When AgInTeSe (I212121, #24) is calculated with r²SCAN and r²SCAN+rVV10, the static dielectric constant is 12.
We ran r²SCAN on BaCaTi2O6 (Amm2, #38) (remark: signs depend on the cell's orientation) and found that its piezoelectric strain coefficient (d15) is -27.0 pC/N, its piezoelectric strain coefficient (d24) is -28.0 pC/N, its piezoelectric strain coefficient (d31) is 18.6 pC/N, its piezoelectric strain coefficient (d32) is 12.2 pC/N and its piezoelectric strain coefficient (d33) is -71.7 pC/N.
We ran r²SCAN+U on CaNiPd3O8 (R-3m, #166) and found that its nearest neighbours (Pd–O) is 2.01 Å, its nearest neighbours (Ni–O) is 2.09 Å and its nearest neighbours (Ca–O) is 2.39 Å.
We ran r²SCAN on ZnSnF4 (P1, #1) and found that its mean on site force constant (Zn) is 171 N/m, its mean on site force constant (Sn) is 158 N/m and its mean on site force constant (F) is 94 N/m.